compound; space group; system; theory; result
NaKTeS2; #31; -; r²SCAN; ΔEf -0.85 eV atom⁻¹
IrCuGaAl; Cmme; -; r²SCAN; ΔEf -0.56 eV atom⁻¹
BaSbF; #44; -; rev-vdW-DF2; volume 28.8 A^3/atom
BeSc3N; #221; -; r2SCAN+rVV10; volume 16.4 A^3/atom
BeP2N4; I-4; -; HSE; ΔEf -0.67 eV atom⁻¹
Li2ThF6; Fm-3m; -; r²SCAN; "crystallographic density Dx 6.24 g cm⁻³; decomposition energy (negative if stable) 200 meV per atom; cohesive energy (E_coh) 5.29 eV atom⁻¹"
SnBaBrCl3; #11; -; r2SCAN+rVV10; ΔEf -1.99 eV atom⁻¹
Hg2O (mercurous oxide); #15; temperature: 600; a constant relaxation time in r2SCAN with spin-orbit coupling; S (undoped, T = 600 K) -29 μV K⁻¹
HfCa2O4; #55; -; r²SCAN; "average effective mass of the heavier carrier 2.74 m₀; electron–hole mass asymmetry (larger mean mass divided by smaller) 3.81"
Au5K2P2; #166; -; r²SCAN; ΔEf -0.20 eV atom⁻¹
LiSbSiO5; #9; -; r²SCAN; volume 11.6 A^3/atom
AlSiSe3; #148; -; r2SCAN+rVV10; ΔEf -0.73 eV atom⁻¹
RbSeO2F; #144; -; G₀W₀@r2SCAN; "smallest vertical quasi-particle gap at the G₀W₀ level with an r²SCAN reference 6.32 eV; minimum direct gap minus fundamental gap from G0W0 on top of r2SCAN 0.00 eV"
AgPO3 (silver metaphosphate); #14; no spin; r2SCAN+rVV10; incompressibility 28 GPa
LiMgPtAl; F-43m; -; GGA-PBEsol; "ωln 17.2 meV; electron–phonon coupling constant times mean square phonon energy 207 meV²"
BiSeCl (bismuth selenochloride); #62; -; r2SCAN+rVV10; εs 34.0